Simulation summary

DFT (PBE) run on caesium hexafluoroantimonate in R3m, no. 160 finished: net magnetization = 0.00 Bohr magnetons per atom
PET-OMat, by heating in classical dynamics run on Cu2NiO3 in C2/m, no. 12, temperature: 1200 finished: lowest temperature at which the thermally averaged structure changes symmetry on heating in MD with a foundation-model potential = 112 K